Simulation summary

formula	symmetry	system	functional	remark	result
half-Heusler HfNiSn	F-43m, cubic	-	Meep, on r2SCAN with the gap of HSE06	-	wire-grid extinction ratio at 365 nm 51.9 dB; wire-grid transmittance at 365 nm 56 %
TaNb6Al	R-3m, rhombohedral	-	anisotropic Eliashberg theory in r2SCAN	-	superconducting temperature by anisotropic Eliashberg theory in r2SCAN 10.0 K
MoPo2	P63/mmc, hexagonal	temperature: 600, bands: hse06, carriers: electrons, doping: 19	strained cells' stresses (r2SCAN+D4)	-	longitudinal modulus, as AMSET was given it 68 GPa
Sr4TiTa3O12	Cmmm, orthorhombic	(110) facet	r²SCAN	-	surface energy 1.37 J/m2
BaAu2SiTe4	I222, orthorhombic	temperature: 300	HSE06	-	lattice thermal conductivity in its best direction at 300 K by the Boltzmann equation in HSE06 0.65 W/(m K); mean lattice thermal conductivity with one isotope of each element at 300 K by the Boltzmann equation in HSE06 0.46 W/(m K); share of the heat-carrying phonons' scattering that is by four-phonon collisions at 300 K by the Boltzmann equation in HSE06 20.7 %; free path beyond which half of the heat is carried at 300 K by the Boltzmann equation in HSE06 6.1 nm; lattice thermal conductivity along a at 300 K by the Boltzmann equation in HSE06 0.65 W/(m K); lattice thermal conductivity along b at 300 K by the Boltzmann equation in HSE06 0.22 W/(m K)
Sm3BiO3	P42/mnm, tetragonal	-	r²SCAN	4f moments left out	magnetic moment 0.00 μB/atom
BaRe2O8	P-3, trigonal	-	r²SCAN	without LO-TO splitting	highest zone-center phonon 1017 cm-1
BeSiN2	Pca21, orthorhombic	(110) facet	r2SCAN+rVV10	-	surface energy 2.72 J/m2
MgZnSi2As4	I-4, tetragonal	-	r2SCAN, without spin-orbit coupling, over all directions	-	electron effective mass 0.37 m_e
NF3·3HF	R-3, rhombohedral	-	r2SCAN+rVV10	-	bulk modulus 9 GPa
ScZr2Pt2AgSn3	Imm2	-	HSEsol	-	calculated band gap 0.74 eV
MgMo2N3	P63/mmc, hexagonal	-	r²SCAN	-	volume 9.9 Å³/atom
Li16Cu5Al11	F-43m	-	r²SCAN	-	redness a* less yellowness b* 32
Cu2Si2O5	I4/mmm, tetragonal	-	r2SCAN+U	-	density 2.92 g/cm³; energy above competing phases 97 meV/atom
Sr2InO(OH)3	R3m, rhombohedral	gap: G0W0	the Bethe-Salpeter equation (on r2SCAN's bands, from G0W0's gap), with any spin-orbit correction	-	photon energy of the first bright exciton, with its try's spin-orbit shift 2.59 eV
wurtzite LiBr	-	-	r2SCAN, for one domain at 0 K	-	size of the longitudinal piezoelectric coefficient d along c 16.3 pC/N
Mg2HfB6	R-3m, rhombohedral	-	r²SCAN	-	volume 9.7 Å³/atom
Mo2AsTe4	R-3m, rhombohedral	-	r2SCAN+rVV10	-	bulk modulus 37 GPa
In2Si2O7	Fd-3m	wavelength: 248, thickness: 2000, diameter: 80, bias: 5, gap: HSE06, bands: semilocal	AMSET (on r2SCAN's bands)	-	mobility of electrons in the photodiode 106.4 cm²/(V s); mobility of holes in the photodiode 4.3 cm²/(V s)
Ti2Ta2O9	Pmmn, orthorhombic	-	r²SCAN	-	volume 14.2 Å³/atom
Tm3As2S3	I4/mmm, tetragonal	-	PBEsol	-	energy to lift an f electron into the empty bands, in the Hubbard-I limit 5.9 eV
TlYSiO4	Pnma	-	r²SCAN	-	bulk modulus 107 GPa
BaLa2O4	Pnma	-	PBE0	-	calculated least direct gap 5.40 eV; calculated band gap with spin-orbit coupling 5.27 eV; density 6.36 g/cm³; energy above competing phases 1 meV/atom
ScSiSe3	R-3	temperature: 300, bands: hse06, carriers: electrons, doping: 19	strained cells' stresses (r2SCAN+rVV10)	-	longitudinal modulus, as AMSET was given it 59 GPa